First-principles data

Crystal & Space group & System & Theory & Remark & Result \\
\hline
Zr-substitutional Cr in freestanding ML 1T-ZrS2 & - & - & r2SCAN+rVV10 & such values missed their lab check & (2+/+) defect level above the top of the valence band -0.33 eV; (2+/+) defect level below the bottom of the conduction band 1.87 eV; CTL (+2/+1) w.r.t. vacuum -7.13 eV; (+/−) defect level above the top of the valence band 0.09 eV; (+/−) defect level below the bottom of the conduction band 1.45 eV; CTL (+1/-1) w.r.t. vacuum -6.71 eV \\
ferroelectric LiNbO3 & R3c & P on O's site & G0W0 from r2SCAN + r2SCAN relaxation energies & an unsure finite-size correction; the host's gap is unsure; not converged with the cell's size; not checked against measurements & (5+/3+) defect level above the top of the valence band 3.15 eV \\
InGaZnO4 (indium gallium zinc oxide) & P2/m & W(In), cation-ordered structure, In site coordinated by 6 O, average distance 2.19 Å, total magnetic moment 1 μB for q = +2 and 2 μB for q = +1 & r2SCAN meta-GGA & one charge would lose its carrier to a band; this method missed its lab check & (2+/+) defect level above the top of the valence band 1.79 eV; (2+/+) defect level below the bottom of the conduction band 0.00 eV \\
Ti atom adsorbed on the surface of a freestanding 1T-PtS2 monolayer & - & - & dielectric-dependent range-separated hybrid r2SCAN & the same atoms are lower as another defect; one charge is never the lowest in HSE06 (negative U); such values missed their lab check & (+/0) defect level above the top of the valence band 0.75 eV; (+/0) defect level below the bottom of the conduction band 2.41 eV; CTL (+1/0) w.r.t. vacuum -6.52 eV \\
tetragonal zirconium(IV) oxide & - & Cd(Zr) & DD-RSH-CAM & - & (0/2−) defect level above the top of the valence band 2.15 eV; (0/2−) defect level below the bottom of the conduction band 4.52 eV \\
Cu interstitial in a-TiSi2O6 & - & mean over the most stable site of each cell & r2SCAN meta-GGA & not checked against measurements; a learned potential made the glass & (2+/+) defect level above the top of the valence band 0.74 eV \\
Te substituting for W in free-standing monolayer 2H-WTe2 & - & - & rev-vdW-DF2 & such values missed their lab check & (+/0) defect level above the top of the valence band -0.03 eV; (+/0) defect level below the bottom of the conduction band 1.13 eV; CTL (+1/0) w.r.t. vacuum -4.93 eV; (0/−) defect level above the top of the valence band 0.77 eV; (0/−) defect level below the bottom of the conduction band 0.32 eV; CTL (0/-1) w.r.t. vacuum -4.12 eV \\
Ru substituting for Mo in free-standing monolayer 2H-MoSe2 & - & - & rev-vdW-DF2 & such values missed their lab check & (2+/+) defect level above the top of the valence band -0.22 eV; (2+/+) defect level below the bottom of the conduction band 1.72 eV; CTL (+2/+1) w.r.t. vacuum -5.76 eV; (+/0) defect level above the top of the valence band 0.49 eV; (+/0) defect level below the bottom of the conduction band 1.00 eV; CTL (+1/0) w.r.t. vacuum -5.04 eV \\